We ran PBE0-D3(BJ)//ωB97X-D3(BJ) on the gas-phase dissociative ionization e⁻ + PhNHMe → C7H8N⁺ (SMILES C[N]c1ccccc1) + H + 2 e⁻ (parent molecule: N-methylaniline) and found that its thermodynamic energy threshold E_thr at 0 K is 11.31 eV.
We ran rev-vdW-DF2 on MoOI on Mo(321) (remark: this method missed its lab check on binding energies) and found that its Gibbs adsorption energy within the harmonic approximation at 200 °C and 10 Pa is -6.07 eV, its Gibbs adsorption energy within the harmonic approximation at 300 °C and 10 Pa is -5.77 eV and its Gibbs adsorption energy within the harmonic approximation at 400 °C and 10 Pa is -5.48 eV.
When a Xe atom (no bond to the surface) of reacted XeF2 (split into Xe (with no bond to the surface), F (on Ru) and HF (with H from the slab, with no bond to the surface)) on ruthenium (0001) bearing a complete H adlayer in the fcc positions (coverage 0.99 per nm²) is calculated with r2SCAN ΔSCF on r2SCAN+rVV10 geometries (remark: its lab check passed, but had no case like this; other products may be lower), the Xe 3d5/2 XPS peak position on a Fermi-referenced binding-energy scale calibrated with one measured line is 669.71 eV.
When an antimony atom occupying an aluminum lattice site in α-alumina (net spin 1 μB at charge -3 and 0 μB at charge -4, in a metastable form at charge -4) is calculated with DD-r2SCAN + one-dimensional multiphonon theory with HSE06 coupling (remark: one charge is never the lowest (negative U); an unsure charge correction; the repulsion is overstated; depends on where the coupling is taken; such values missed their lab check badly, and real capture can be far faster), the electron-capture cross section of the -3 charge state at 300 K, direct multiphonon process is 2.2e-23 cm².
We ran DFT (r2SCAN) on an oxygen vacancy neighboring a fluorine atom occupying an oxygen lattice site in alpha-quartz silica (charge 0, C1 symmetry, local vibrational mode: the only one, mainly a stretch of Si-F, in a phonon gap) (remark: its lab check passed, but had no case like this; may lie within the host's longitudinal optical band) and found that its Δω_harm (²⁸Si→³⁰Si, one Si at 1.59 Å from defect F) is -13.4 1/cm.
We ran HISS on substitutional hydrogen on an oxygen site, H_O, in amorphous indium gallium zinc oxide (In:Ga:Zn = 2:3:1) (mean over sites) (remark: a learned potential made the glass; not checked against measurements; leaves out levels buried in the valence band, so may be too shallow; some of its traps are shallow in r2SCAN, and may ionise in a larger cell) and found that its occupied KS defect level relative to the CBM, charge state -1 is -1.64 eV.
When a substrate-free ZrO2 film 8 cation layers thick, cut parallel to the (101) plane of the monoclinic P21/c crystal (bare) is calculated with r2SCAN+rVV10 (remark: not checked against measurements; the k-mesh can miss a band edge), the ionisation energy (mean of both faces) is 6.33 eV, the electron affinity averaged over both surfaces is 1.94 eV and the calculated E_gap (counting any surface states) is 4.39 eV.
We ran ωB97M-V//ωB97X-D3(BJ) on gaseous BMe(NH2) (name: amido(methyl)boron) (remark: not checked against measurements) and found that its VIE is 7.29 eV and its ionization energy (adiabatic) is 5.92 eV.
We ran ωB97X-D3(BJ) on gaseous MoH2(OSi(OH)3)Cp and found that its molecular dipole moment is 2.49 D.
When the gas-phase transition state leading from C6H5NH2 and cyclic OSiH2OSiH2OSiH2OSiH2 to C6H5NHSiH2OSiH2OSiH2OSiH2OH (singlet path; second reactant: a molecular model of a siloxane ring of four Si; surface modeled: silica) is calculated with ωB97X-D3(BJ), the bond-breaking H···N distance is 1.08 Å, the MBO of the breaking H–N bond is 0.77, the bond-breaking Si···O distance is 2.36 Å, the MBO of the breaking Si–O bond is 0.25, the forming H–O bond length is 1.54 Å and the Mayer bond order (MBO) of the H–O bond being formed is 0.19.
When the etch reaction HfF4(s) + NH3(g) → HfF4(NH3)(g) of bulk solid HfF4 [C2/c] is calculated with RPBE//r2SCAN+rVV10 (remark: only r2SCAN+rVV10 has a lab check's verdict), the overall reaction energy per removed atom is -0.25 eV.
When an O atom (neighbours Ga at 1.82 Å (which has 4 O), In at 2.19 Å (6 O), In at 2.34 Å (6 O), In at 2.35 Å (5 O)) in amorphous multicomponent oxide with In, Ga and Zn cations in a mole ratio of 2:1:1 (defect-free, quenched sample 4) is calculated with r2SCAN ΔSCF (remark: not checked against measurements; a learned potential made the glass), the EB(O 1s) − ⟨EB(O 1s, defect-free film)⟩ is -0.18 eV.